[ωB97M-V//ωB97X-D3(BJ)] gaseous MoCl(NCMe), name: (acetonitrile)chloromolybdenum: Mo 4d AO contribution to the excess-electron MO (rearranged anion) = 77 %, N 2p AO contribution to the excess-electron MO (rearranged anion) = 8 %, Cl 3p AO contribution to the excess-electron MO (rearranged anion) = 8 %, C 2p AO contribution to the excess-electron MO (rearranged anion) = 4 %, root-mean-square (RMS) radius of the attached electron's orbital in the structurally rearranged anion = 1.5 Å